First-principles data

Ba2AgSn3 (space group Fmmm) was studied in r2SCAN, where its D(E<sub>F</sub>) with spin-orbit interaction equals 0.23 per eV per atom.
Rh<sub>2</sub>ZrSn (space group I4/mmm, No. 139) was studied in r2SCAN, where its D(E<sub>F</sub>) with spin-orbit interaction equals 0.32 per eV per atom.
Within r2SCAN+rVV10, Y<sub>4</sub>NiTe<sub>3</sub> (space group Cmmm, No. 65) is found to have a D(E<sub>F</sub>) with spin-orbit interaction of 0.47 per eV per atom.
Within r2SCAN, La<sub>5</sub>Ni<sub>2</sub>Sb (space group I4/mcm, No. 140) is found to have a D(E<sub>F</sub>) with spin-orbit interaction of 0.90 per eV per atom.
Within r2SCAN, MgAg<sub>5</sub>Au<sub>6</sub> (space group Cmmm, No. 65) is found to have a D(E<sub>F</sub>) with spin-orbit interaction of 0.27 per eV per atom.
Within r2SCAN+rVV10, Gd2PtBr2 (space group R-3m) is found to have a D(E<sub>F</sub>) with spin-orbit interaction of 0.33 per eV per atom.
TiNi4Pt (space group F-43m) was studied in r2SCAN, where its D(E<sub>F</sub>) with spin-orbit interaction equals 0.72 per eV per atom and its binding energy per atom relative to free atoms (SOC included) equals 5.07 eV atom⁻¹.
Within r2SCAN, Pt<sub>2</sub>Ga<sub>2</sub>Bi (space group I4/mmm, No. 139) is found to have a D(E<sub>F</sub>) with spin-orbit interaction of 0.40 per eV per atom.
Within r2SCAN, Ac<sub>2</sub>AgAu<sub>3</sub> (space group Pmm2, No. 25) is found to have a D(E<sub>F</sub>) with spin-orbit interaction of 0.56 per eV per atom.
ZrIr (space group Cmcm) was studied in r2SCAN, where its D(E<sub>F</sub>) with spin-orbit interaction equals 0.57 per eV per atom and its binding energy per atom relative to free atoms (SOC included) equals 6.92 eV atom⁻¹.
Within r2SCAN, Pd<sub>3</sub>Ag<sub>2</sub>Au<sub>3</sub> (space group Immm, No. 71) is found to have a D(E<sub>F</sub>) with spin-orbit interaction of 0.23 per eV per atom.
La2Rh2Sb (space group P4/mbm) was studied in r2SCAN, where its D(E<sub>F</sub>) with spin-orbit interaction equals 0.63 per eV per atom.